DFT results

According to HSE, LuPdAl in Pnma ([001] axis strained uniaxially by -1.5%) has a volume of 19.0 Å³/atom.